DFT results

Formula  Case  Functional  Remark  Result
reaction Ru(hfac)2* → Ru(hfac)* + hfac* on Ru(0001)  hfac: hexafluoroacetylacetonate  optB88-vdW//rev-vdW-DF2  the same calculation in rev-vdW-DF2 missed its lab check  forward barrier Ea,fwd, referenced to the adsorbed reactant 1.02 eV
loss of one H atom from adsorbed C2H2 to the surface, forming CHC* and H*, on Al-terminated Al3Ta(110)  -  RPBE//rev-vdW-DF2  -  forward barrier Ea,fwd, referenced to the adsorbed reactant 1.29 eV; TS energy vs. gas-phase reactant 0.13 eV
bond scission in adsorbed SiIOC(CH3)(CHC(CH3)(O)) yielding the adsorbates SiOC(CH3)(CHC(CH3)(O)) and I on the Si-terminated (011) facet of IrSi (cell edges b < a < c)  -  optB88-vdW//rev-vdW-DF2  the same calculation in rev-vdW-DF2 missed its lab check  forward barrier Ea,fwd, referenced to the adsorbed reactant 0.62 eV
reaction NiCp(NO)* → Ni(NO)* + (Cp)* on Ni-terminated δ-Ni2Si(100) (axes b < a < c)  -  r2SCAN+rVV10//rev-vdW-DF2  the same calculation in rev-vdW-DF2 missed its lab check  forward barrier Ea,fwd, referenced to the adsorbed reactant 1.20 eV; TS energy vs. gas-phase reactant -2.07 eV
loss of one CH3CH(CH2)CH3 ligand from Al(CH3CH(CH2)CH3)3I* to form Al(CH3CH(CH2)CH3)2I* + CH3CH(CH2)CH3* on the aluminum/scandium-terminated Al3Sc(111) facet  -  RPBE//rev-vdW-DF2  an adsorbate has partly split  forward barrier Ea,fwd, referenced to the adsorbed reactant 0.67 eV
reaction Ta(N(CH3)2)3N* → Ta(N(CH3)2)2N* + N(CH3)2* on N-terminated ε-TaN(10-11)  -  rev-vdW-DF2  this method missed its lab check  forward barrier Ea,fwd, referenced to the adsorbed reactant 0.27 eV
the reaction Mo(NH2)(CO)4* → Mo(NH)(CO)4* + H* on Mo/N-terminated β-Mo2N(001)  -  r2SCAN+rVV10//rev-vdW-DF2  the same calculation in rev-vdW-DF2 missed its lab check; only an estimate, as no saddle converged  forward barrier Ea,fwd, referenced to the adsorbed reactant 1.19 eV
reaction Ir(hfac)(CO)2* → Ir(CF3C(O)CC(CF3)O)(CO)2* + H* on Ir(211)  hfac: hexafluoroacetylacetonate  RPBE//rev-vdW-DF2  -  forward barrier Ea,fwd, referenced to the adsorbed reactant 1.69 eV; TS energy vs. gas-phase reactant 0.05 eV
reaction Ti(CH3CH(CH3)O)2* → Ti(CH3CH(CH3)O)(CH3C(CH3)O)* + H* on Al-terminated Al3Ti(110)  -  r2SCAN+rVV10//rev-vdW-DF2  the same calculation in rev-vdW-DF2 missed its lab check; may include the slab's own magnetism; the barrier may be too low, as DFT didn't follow the whole path  forward barrier Ea,fwd, referenced to the adsorbed reactant 1.04 eV
reaction Al(dmap)Cl2* → Al(dmap)Cl* + Cl* on Al/Ni-terminated NiAl(110)  dmap: 1-dimethylamino-2-propoxide  RPBE//rev-vdW-DF2  an adsorbate has partly split; the saddle has no imaginary mode on a rigid slab; the top lies below the separated reactants or products  forward barrier Ea,fwd, referenced to the adsorbed reactant 0.02 eV
the reaction SiHI2* → SiI2* + H* on Si-terminated Mo3Si(110)  -  RPBE//rev-vdW-DF2  -  forward barrier Ea,fwd, referenced to the adsorbed reactant 0.47 eV
the reaction Si3H8* → SiH3SiHSiH3* + H* on Si-terminated tetragonal MoSi2(112)  -  rev-vdW-DF2  this method missed its lab check  forward barrier Ea,fwd, referenced to the adsorbed reactant 0.38 eV; TS energy vs. gas-phase reactant -0.16 eV